Crystal; System; Theory; Remark; Segregation energy at the preferred site with respect to the substitutional position in bulk Ru (negative = exothermic) [eV]
Cr at the (11-24)[1-100] symmetric tilt grain boundary in hcp Ru; one solute atom per 0.65 nm²; PBEsol; the same calculation in r2SCAN missed its lab check; -0.42